{"formula": "bare Si0.5Ge0.5(100), with buckled dimers (p(2×2))", "case": "Si atom (bonded to 3 C and N) of intact adsorbed SiMe3(NMe2), coverage 0.82 per nm²", "xc": "r2SCAN+rVV10", "remark": "one random arrangement of the alloy", "smallest bonded Si–C distance [Å]": 1.86, "longest Si–C bond length [Å]": 1.87, "d(Si–N) [Å]": 1.86, "z coordinate relative to the highest non-hydrogen atom of the slab without adsorbate [Å]": 2.4}